First-principles data

| compound | system | method | remark | result |
|---|---|---|---|---|
| gaseous CoCl2(NCMe) | name: (acetonitrile)dichlorocobalt | binary-encounter-Bethe (BEB) theory on G0W0 levels//ωB97X-D3(BJ) | not checked against measurements | peak total electron-impact ionisation cross-section 16.3 Å²; electron energy at the peak of the ionisation cross section 82 eV |
| gaseous W(PF3)4 | name: tetrakis(trifluorophosphine)tungsten | ωB97M-V//ωB97X-D3(BJ) | - | W(5d) character of the hole left by vertical ionisation 73 %; P(3p) character of the hole left by vertical ionisation 12 %; F(2p) character of the hole left by vertical ionisation 8 %; ionized-orbital character not attributable to occupied free-atom shells (vertical ionization) 5 %; RMS radius of the orbital vacated by vertical ionization 1.6 Å |